DFT results

Within PBEsol, Tl substituting for Al (next to 10 Al and 2 Si) in Al8Si (space group I4/mmm) (1 in 64) is found to have a density of states within about 0.4 eV of the Fermi energy of 0.409 states/eV per atom.